First-principles data

With SOGGA, we obtain for Ag substituting for Au (4-fold site) in La2IrAu3Al4 [C222] (1 in 9) a substitutional energy of 0.8 eV.
With PBEsol, we obtain for InSb3Se6 [No. 11] a ΘD (elastic) of 190.4 K.
With LDA, we obtain for Y4Ir3Au [No. 123] a DOS within ~0.4 eV of EF of 0.513 states/eV per atom.
Calculations on the (110) surface plane of Sc4GeTe4 [No. 12] (3.8 Å film) with PBEsol yield a calculated direct gap Eg,dir of 0.503 eV.
With r2SCAN+rVV10, we obtain for the (010) surface plane of CoCu2Al [No. 12] (6.7 Å film) a magnetic moment of 0.4 μB per atom.
Calculations on Mg4Rh8Al3Si [Pm-3m] with MACE-MPA-0 (machine-learned potential) yield a transverse wave speed cT in a polycrystalline solid of 3.431 km s⁻¹ and a ΘD (elastic) of 470.3 K.
With r²SCAN, we obtain for Mg substituting for Sc (site 1 of 3) in Sc5IrZn4 [P4/mmm] (1 in 20) a unit cell dimension a of 3.290 Å, a cell length c of 16.61 Å, a doped-site bond distance d_avg, averaged over the 8 nearest neighbours of 2.809 Å and an atomic volume change ΔΩ/Ω0 of -0.485 %.
With TASK, we obtain for neutral P on the Ga site (P_Ga) (site 4 of 4) in In2Ga6P7As [No. 8] (32-atom cell) (remark: doubtful) a cell spin magnetic moment of 0.222 Bohr magnetons and a maximum local spin moment of 0.035 Bohr magnetons.